Compound; Symmetry; Theory; Result; lab value
rhombohedral FeAlO3; R-3; r2SCAN+U; "largest atomic moment 3.95 μB; magnetisation 0.00 T; lead of parallel spins over the best other order -13 meV per magnetic atom"; FeAlO3 (orthorhombic, Pna21): saturation moment per atom = 0.08 μB (powder, approximate, spontaneous magnetization per Fe)
hexagonal BiSc4Te3; P63/mmc; r2SCAN; "density 6.14 g/cm³; energy above competing phases 5 meV/atom; cohesive energy 4.37 eV/atom; states at Fermi level 0.54 per eV per atom"; -
RbTaO3; R3m; r2SCAN; net moment 0.00 μB/atom; -
triclinic Rb2Li2SiO4; P-1; r2SCAN; net moment 0.00 μB/atom; -
cubic MgCo2O4; Fd-3m; r2SCAN+U; net moment 0.00 μB/atom; -
orthorhombic ordered MgTe0.75S0.25; Pmm2; an independent-particle absorption spectrum (r2SCAN+rVV10, shifted to HSE06's gap); "calculated height of the onset of absorption above the band gap 0.44 eV; birefringence at 589 nm 0.019; refractive index at 589 nm 2.34"; -
CaNd6Se8; Fm-3m; r2SCAN; energy of formation -2.19 eV/atom; -
tetragonal Sr2RhO4; I41/acd; r2SCAN, with independent particles; "film's extinction coefficient k at 248 nm 0.60; film's refractive index n at 248 nm 2.36"; -